Computed values

Crystal	Functional	Zn-N distance (new bond in the first product) [Å]	Zn-N Mayer bond order (new bond in the first product)	Hirshfeld charge on the Zn in the first product [e]	Al-Cl distance (new bond in the second product) [Å]	Al-Cl Mayer bond order (new bond in the second product)	Hirshfeld charge on the Al in the second product [e]
gas-phase ligand exchange ZnCl2 + Al(N(CH3)2)3 → Zn(N(CH3)2)Cl + Al(N(CH3)2)2Cl	ωB97X-D3(BJ)	1.80	1.05	0.55	2.10	1.13	0.57